second transition state for Al–O bond cleavage by aqueous F⁻ in the Al2O3 cluster model AlCl2(H2O)-OAl(OH)2(H2O), 3 further explicit waters, etchant at 1 mol/L, a path on which the metal first binds the new group; at this point: Al-O breaks by B3LYP-D4/C-PCM => Al-O bond distance (bond to the leaving group) 2.723 angstrom, imaginary frequency magnitude 89 cm⁻¹